r2SCAN+D3(BJ) run on WMoSSe₃ (Cm, monoclinic) finished: avg. interlayer spacing = 6.461 Å